crystal & symmetry & system & functional & remark & result \\
\hline
substrate-free ZrO$_2$ film with a thickness of 6 cation layers, cut parallel to the (011) plane of the polar Pca21 crystal & - & polar c axis, F⁻ adsorption on the positive face and F-for-O substitution on the negative face, 1 of each per 38 Å² surface cell & r2SCAN+rVV10 & not checked against measurements & surface stress σ$_s$ parallel to the 5.27 Å side of the cell (+ tensile, − compressive) -0.13 N/m; surface stress perpendicular to the 5.27 Å cell edge (tensile positive) 3.50 N/m; shear surface stress along the 5.27 Å cell edge (absolute value) 0.07 N/m \\
AlSb & F-43m & slip by 1/6[11-2] on (111), in the glide set, under 3% compressive strain along the plane's normal, counting the work against that constant stress & r2SCAN & not checked against measurements & unstable SFE with out-of-plane relaxation only 1232 mJ/m²; fractional slip displacement at the energy maximum, relaxed only along the plane normal 0.5; ideal shear strength (atoms relaxed only normal to the slip plane) 16.08 GPa; generalized stacking fault energy (GSFE) at the end of the slip path, relaxed only normal to the fault plane 43.4 mJ/m² \\